- orthorhombic CdInPS (I2$_1$2$_1$2$_1$): the study of doping limits (r2SCAN, against HSE06's band edges) p-type Fermi-level pinning energy above the valence-band maximum 0.74 eV, n-type dopability limit below the conduction-band minimum (CBM) -0.496 eV